HfO₂ [Pca2₁, No. 29], (Si_Hf + Sc_Hf) complex, charge 0, spin 1/2, about C1 symmetry, nucleus: Hf with 7 O at 2.03 to 2.29 Å, 4.77 Å from the atom with the most spin; PBEsol on HSE06 geometries (remark: a lower, rearranged state exists; the electron may be partly the host's own; the isotropic part lacks core polarization); isotropic ¹⁷⁷Hf hyperfine coupling a 2.20 MHz; axial ¹⁷⁷Hf hyperfine coupling b (A∥ = a + 2b) 0.51 MHz
HfZrO4 [Pc], C on O's site next to Y on Zr's site, polar orthorhombic phase, Hf and Zr in alternate (001) planes, charge 0, spin 1/2, on the O site with 2 Hf and 1 Zr at a mean 2.11 Å, about C1 symmetry, nucleus: Hf with 6 O at 2.05 to 2.24 Å and 1 C at 2.17 Å, 2.17 Å from the atom with the most spin; r2SCAN on HSE06 geometries (remark: this charge is never the stable one; the isotropic part lacks core polarization); isotropic ¹⁷⁷Hf hyperfine coupling a -16.8 MHz; axial ¹⁷⁷Hf hyperfine coupling b (A∥ = a + 2b) -0.62 MHz